MgSe4Sr3 (space group P4/mmm)
functional: PBEsol
electron effective mass m*: 0.20 m_e

CoPdSi2 (space group Pmn21), superlattice with a 2 + 2 repeat
functional: PBEsol
average DOS within approximately ±0.4 eV of the Fermi level: 0.337 states/eV per atom

Y3PSbAs (space group P4/mmm), 1 + 1 superlattice
functional: MN12-SX
remark: doubtful: the k-mesh, or the interpolation on it, may be too coarse
average DOS within approximately ±0.4 eV of the Fermi level: 0.053 states/eV per atom

As4CdHg (space group F222)
functional: PBEsol
ΔEf: 0.02 eV/atom